Simulation summary

| formula | symmetry | case | method | remark | E_f [eV] |
|---|---|---|---|---|---|
| cubic Sc6In2N | Fm-3m | neutral H interstitial, 36-atom supercell, referenced to the pure elements | optB88-vdW | doubtful: it includes the strain energy of another functional's geometry | -0.76 |
| rhombohedral Ca2PtSi | R3m | neutral Ca monovacancy (site 1 of 2), 28-atom supercell, referenced to the pure elements | DFT (r2SCAN) | - | 2.50 |
| monoclinic SnGe5Te6 | Pm | neutral Te monovacancy (site 3 of 4), 24-atom supercell, referenced to the pure elements | DFT-PBEsol | - | 1.85 |
| Zr3Au2In | P4/mmm | neutral Zr vacancy (next to 8 Au and 4 Zr), 24-atom cell, from the pure elements | DFT-PBEsol | - | 2.30 |
| tetragonal ScTi2Ir9 | P4/mmm | neutral Ti-on-Sc antisite defect, 48-atom supercell, referenced to the pure elements | MACE-MPA-0 (machine-learned potential) | - | -0.37 |
| tetragonal SrMgIrGe2 | I-4m2 | neutral Ge interstitial, 25-atom supercell, referenced to the pure elements | MS1 | doubtful: it includes the strain energy of another functional's geometry | 1.39 |
| rhombohedral Y6ScGaN8 | R-3m | neutral Y monovacancy (site 3 of 3), 48-atom supercell, referenced to the pure elements | mBEEF | doubtful: it includes the strain energy of another functional's geometry | 9.11 |
| orthorhombic TaIr5 | Cmmm | neutral Ir monovacancy (site 2 of 3), Ta-rich limit, 36-atom supercell | DFT (r2SCAN) | doubtful | 1.73 |
| Hf2Pt9Ga | P4/mmm | neutral Pt vacancy (site 2 of 4), 24-atom cell, from the pure elements | r²SCAN+SOC | doubtful: it includes the strain energy of another functional's geometry | 2.04 |
| monoclinic RuPtO4 | P21/c | neutral N interstitial, 24-atom supercell, referenced to the pure elements | MACE-MPA-0 (machine-learned potential) | - | 3.19 |
| orthorhombic dicobalt nitride | Pbcn | neutral Co-on-N antisite defect, N-rich limit, 24-atom supercell | DFT-PBEsol | - | 4.02 |
| Y2Rh3Si | P63/mmc | neutral Rh vacancy, 36-atom cell, from the pure elements | optB86b-vdW | doubtful: it includes the strain energy of another functional's geometry | 2.62 |
| tetragonal SnGeSi14 | I-4m2 | neutral Si monovacancy (next to 1 Ge and 3 Si), 32-atom supercell, referenced to the pure elements | SG4 | - | 3.15 |
| orthorhombic NaLiY2F8 | Cmcm | neutral F monovacancy (next to 1 Li, 1 Na and 2 Y), 24-atom supercell, referenced to the pure elements | SevenNet-0 (machine-learned potential) | - | 6.35 |
| rhombohedral SrMgS2O8 | R-3 | neutral O interstitial, 48-atom supercell, referenced to the pure elements | DFT-PBEsol | - | 2.68 |
| monoclinic In5GaAs3Sb3 | Cm | neutral In monovacancy (site 4 of 5), 36-atom supercell, referenced to the pure elements | hybrid DFT (HSE06) | doubtful: it includes the strain energy of another functional's geometry | 3.16 |